| compound | space group | functional | remark | result |
|---|---|---|---|---|
| Fr2CsH3 | I4/mmm | r²SCAN+D3(BJ)-ATM | - | electron effective mass 0.42 mₑ |
| HfTi2SnC4 | P3m1 | GGA-PBEsol | doubtful | average high-frequency dielectric constant 18.36; mean long-wavelength refractive index 4.285 |